First-principles data

Within ωB97M-V//ωB97X-D3(BJ), gaseous MoCp(allyl)(CO)2 (name: (allyl)dicarbonyl(cyclopentadienyl)molybdenum) is found to have a Mo 4d character of the excess-electron orbital in the rearranged anion of 59 %, a C 2p character of the excess-electron orbital in the rearranged anion of 20 %, an O 2p character of the excess-electron orbital in the rearranged anion of 16 % and a ⟨r²⟩^(1/2) of the extra electron's orbital in the rearranged anion of 1.8 Å.